{"compound": "Zn2Hg2SeTe3", "space_group": "P3m1", "system": "-2.4% biaxial strain in the (10-10) plane", "method": "SG4", "E_strain [meV per atom]": 8.060, "⟨σ∥⟩ (tension positive) [GPa]": -1.794}